bare α-Al2O3(0001), reaction Al(CF3COO)2* + CF3COOH(g) → Al(CF3COO)3* + H* (on O) at a top Al atom (originally bonded to 3 O), 1.37 nm² cell | r²SCAN+rVV10 (remark: not checked against measurements; a state may be metastable) | ligand uptake energy (negative = exothermic): -2.41 eV